Computed values

Task: estimate the PET-OMat-S (machine-learned potential) result for the (110) TiMnRuAl surface in #216 (6.3-Å-thick slab).
Answer: surface energy 2.12 J/m2

Q: What does r²SCAN give for the (100) Ta4FeCo surface in #97 (12.1-Å-thick slab)?
A: The surface energy is 3.13 J/m2.

Q: What does HSE give for the (100) HfTi4MoN6 surface in #12 (13.6-Å-thick slab) (remark: doubtful: it includes the strain energy of another functional's geometry)?
A: The surface energy is 2.53 J/m2.

Q: What does GGA-PBEsol give for the (311) surface of Po in Pm-3m (8.0 Å film)?
A: The surface energy is 0.32 J/m2.